1. Li2B3O4F3 (P2_12_12_1, orthorhombic): HSE calculated energy gap 8.48 eV
2. Cu2BiO4 (I4_1/a, tetragonal): HSE calculated energy gap 1.43 eV
3. Ir4RuCr (C2/m, monoclinic): HSE calculated energy gap 0.00 eV
4. RbK2CmV2O8 (P-3m1, trigonal): HSE calculated energy gap 4.56 eV
5. BeLiCsCl4 (P2_1/m, monoclinic): r2SCAN+rVV10 calculated energy gap 6.15 eV
6. lanthanum oxysulfide (P6_3/mmc, hexagonal): HSE calculated energy gap 3.90 eV
7. Au3KCs2As2 (R-3m, rhombohedral): HSE calculated energy gap 1.77 eV
8. iron(III) chloride (P312, trigonal): r2SCAN+U+rVV10 calculated energy gap 2.16 eV
9. AcYGeO5 (C2/c, monoclinic): HSE calculated energy gap 4.97 eV
10. Cm3PS2 (Immm, orthorhombic): HSE calculated energy gap 0.00 eV
11. Ga6Ca5O14 (Cmc2_1, orthorhombic): HSE calculated energy gap 4.91 eV
12. GdLa5N6 (P1, triclinic): HSE calculated energy gap 1.56 eV
13. BiAmO3 (C2/m): HSE calculated energy gap 2.03 eV
14. TiMn2NiLi2O8 (C2/m, monoclinic): HSE calculated energy gap 2.60 eV
15. CsCoS2O8 (P-1, triclinic): r2SCAN+U calculated energy gap 1.44 eV
16. Pb3CaS4 (Cmmm, orthorhombic): HSE calculated energy gap 1.02 eV
17. K3PdH5 (P4/mbm): HSE calculated energy gap 4.14 eV
18. Cs8Ga5H15 (Fd-3): HSE calculated energy gap 3.42 eV
19. Rb7H5Se (Cmcm): HSE calculated energy gap 3.05 eV
20. FeNaI4 (I-4, tetragonal): HSE calculated energy gap 2.43 eV
21. CoNi2Se4 (C2/m, monoclinic): HSE calculated energy gap 0.00 eV
22. AgCu2SrSb2 (P-3m1, trigonal): r²SCAN calculated energy gap 0.00 eV
23. FeSc2GeSi (C2/m, monoclinic): HSE calculated energy gap 0.00 eV
24. K3YB2O6 (P-3m1, trigonal): HSE calculated energy gap 4.60 eV
25. SnPt3Tl2S6 (P-3m1, trigonal): r²SCAN calculated energy gap 1.22 eV
26. BiInAg (F-43m, cubic): r2SCAN+rVV10 calculated energy gap 0.00 eV
27. Al2Ni2Ba3 (Pbcm, orthorhombic): r²SCAN calculated energy gap 0.00 eV
28. Al4Au6La (P-6m2, hexagonal): r²SCAN calculated energy gap 0.00 eV
29. Sn2ULi3Te6 (C2/m, monoclinic): HSE calculated energy gap 0.00 eV
30. NaGdW2O8 (I-4): r²SCAN calculated energy gap 4.34 eV
31. C17H21BrO (P2_1, monoclinic): HSE calculated energy gap 4.55 eV
32. NpCoCa2O6 (P2_1/c, monoclinic): HSE calculated energy gap 3.09 eV